Computed values

- orthorhombic chromium monoboride: r2SCAN meta-GGA mass per unit volume 6.31 g/cm^3, signed distance to the hull of all other phases (positive above) 8 meV atom⁻¹, cohesive energy Ec 5.25 eV/atom [experiment: density 6.05 g/cm³ (orthorhombic (ξ), pycnometry)]